Simulation summary

ordered SrTe0.25Se0.75 (Pmmm, no. 47) / r²SCAN / calculated direct band gap: 2.412 eV
rocksalt vanadium(IV) carbide, under +1.12% shear between [110] and [001] / GGA-PBEsol / density of states within about 0.2 eV of the Fermi energy: 0.543 states/eV per atom / average band velocity magnitude at E_F: 4.814 10⁵ m/s / strain energy per atom: 0.653 meV atom⁻¹ / σ_shear: 2.189 GPa
As3 Ga1 In5 P1 Sb2 (P1, no. 1) / HSE06 / calculated E_gap: 0.3 eV
ordered Mg0.75Cd0.25Te (P-43m, no. 215), -1.5% uniaxial deformation along [111] / HSE06 / atomic volume: 34 Å³/atom
zirconium disulphide (ZrS2) (R-3m, no. 166), (0001) in-plane biaxial strain of -0.5% / r2SCAN+D3(BJ) / cell parameter a: 3.656 Å / c lattice constant: 53.09 Å / ρ: 3.779 g/cm3 / mean nearest-neighbour distance: 2.559 Å / smallest first-neighbour distance of sulfur: 2.559 Å / maximum first-shell bond length around sulfur: 2.559 Å; vs experimental value: unstrained ZrS2 (hexagonal, P-3m1): density = 3.82 g/cm³ (298 K)
strontium metasilicate (SrSiO3) (Pm-3m, no. 221), -1.5% uniaxial deformation along [110] / TM / strain energy per atom: 3.162 meV atom⁻¹ / uniaxial tensile stress (negative in compression): -6.389 GPa
Li6PO5I (F-43m), on the lattice of Li6PO5Br / HSE06 / calculated E_gap: 7.2 eV
ordered InP0.75As0.25 (R-3m, no. 166) / HSE06 / bulk modulus K: 82 GPa